Computed values

crystal & space group & system & experiment & functional & remark & result \\
\hline
Sn$_3$PbSe$_3$S & P4/mmm & - & - & GGA-PBEsol & - & Debye temperature from elastic constants 240.4 K \\
ordered Ga$_{0.5}$Al$_{0.5}$ & R$\bar{3}$m & substitutional Hg impurity at the Ga site, 1 in 25 & - & LDA & doubtful: it includes the strain energy of another functional's geometry & ΔE$_{sub}$ 0.15 eV \\
HfZrNi2Sn2 & R3m & (11-20) surface, 4.2 Å film & - & LDA & - & mean nearest-neighbor separation 2.438 angstrom; vertical distance between the film's topmost and bottommost nuclei 2.474 angstrom; smallest interatomic separation 2.334 angstrom \\
ordered CdAs$_{0.5}$P$_{1.5}$ & C2 & - & - & LDA & - & volume 21.9 Å³ per atom \\
stishovite (SiO$_2$) & P4$_2$/mnm & (100) face, 12.7 Å film & SiO2 (phase not stated): mean surface energy = 0.2577 J/m² (powder, filler surface in air, sum of dispersion and polar components, gravimetric wetting measurement) & GGA-PBE & - & γ$_{surf}$ 0.98 J m-2 \\
In$_2$AlP$_2$As & P3m1 & - & - & r2SCAN0 & - & calculated maximum bandgap in the neighbourhood of the Fermi energy 2.424 eV; calculated electronic gap between occupied and empty levels 2.424 eV \\
TaWSi4 & C2/m & (100) surface, 16.0 Å film & - & GGA-PBEsol & - & E$_{vac}$ − E$_F$ 4.30 eV \\
Hf3C2N & Immm & (010) surface, 9.1 Å film & - & GGA-PBEsol & - & mean nearest-neighbor separation 2.218 angstrom; vertical distance between the film's topmost and bottommost nuclei 6.888 angstrom; smallest interatomic separation 2.145 angstrom \\
Pt$_3$TeSe$_5$ & P3m1 & neutral Se on the Te site, 36-atom cell & - & r2SCAN+D3(BJ) & - & mean outward relaxation of the nearest neighbours around the defect -0.046 angstrom; max. displacement of host atoms 0.124 angstrom \\
(110)-oriented TaVRu$_2$ surface & P4/mmm & 4.1 Å film & - & GGA-PBE & doubtful: it includes the strain energy of another functional's geometry & γ$_{surf}$ 2.48 J m-2 \\
YSc$_2$N$_3$ & I4/mmm & substitutional C impurity at the N site (next to 5 Sc and 1 Y), 1 in 15 & - & r²SCAN & - & M$_{tot}$ per cell 1 μ_B; maximum site-projected spin moment 0.309 μ_B \\
In$_3$Al$_4$P$_5$As$_2$ & P1 & - & - & HSE06@PBE & - & calculated maximum bandgap in the neighbourhood of the Fermi energy 1.875 eV; calculated electronic gap between occupied and empty levels 1.875 eV \\
GeSi$_2$N$_4$ & P2$_1$/m & - & - & GFN1-xTB (tight binding) & - & volume 11.8 Å³ per atom \\
(100)-oriented W$_2$CoPtP$_2$ surface & Pmn2$_1$ & 4.0 Å film & - & GGA-PBE & - & γ$_{surf}$ 1.80 J m-2 \\
WSeS & C2/m & 2D sheet, 2 layers & - & PBE0@PBE & - & E$_{vac}$ − E$_{VBM}$ 5.64 eV \\
ordered PbS$_{0.25}$Se$_{0.75}$ & P4/mmm & neutral S vacancy, 32-atom cell & - & r²SCAN & - & mean outward relaxation of the nearest neighbours around the defect -0.031 angstrom; max. displacement of host atoms 0.128 angstrom \\